Simulation summary

DFT (r2SCAN) gives BaGaNdO₄ (space group P2₁2₁2₁) (remark: signs depend on the cell's orientation) a piezoelectric strain coefficient d14 of 0.2 pC/N, a piezoelectric strain coefficient d25 of -0.3 pC/N and a piezoelectric strain coefficient d36 of 3.1 pC/N.
r²SCAN+rVV10 and r²SCAN gives HgMgSe₂ (space group Cm) (remark: signs depend on the cell's orientation) a piezoelectric strain coefficient d31 of -2.6 pC/N, a piezoelectric strain coefficient d32 of 7.3 pC/N, a piezoelectric strain coefficient d33 of -4.8 pC/N and a piezoelectric strain coefficient d35 of 7.2 pC/N.
DFT (r2SCAN) gives lanthanum calcium borate (space group C2) (remark: signs depend on the cell's orientation) a piezoelectric strain coefficient d14 of 9.6 pC/N, a piezoelectric strain coefficient d16 of -1.6 pC/N, a piezoelectric strain coefficient d21 of -0.7 pC/N, a piezoelectric strain coefficient d22 of -1.0 pC/N, a piezoelectric strain coefficient d23 of -0.7 pC/N and a piezoelectric strain coefficient d25 of 2.2 pC/N.
DFT (r2SCAN) predicts that GaAlP2 (space group P-4m2) (remark: signs depend on the cell's orientation) has a piezoelectric strain coefficient d15 of 1.0 pC/N and a piezoelectric strain coefficient d31 of 0.4 pC/N.